Calculated properties

According to PET-OMAD-S (machine-learned potential), HgCs4P2 (space group R-3m) has a modulus of rigidity (Hill average) of 6.22 GPa, a Hill-averaged Young's modulus of 16.36 GPa, a C11 of 23.27 GPa, a C12 of 10.33 GPa, a C13 of 8.09 GPa and a C33 of 35.15 GPa.